First-principles data

HfO2: monoclinic HfO2 with 3 O added, in charge state −2, structure 1992ca by PBEsol => energy from the start 0.00 eV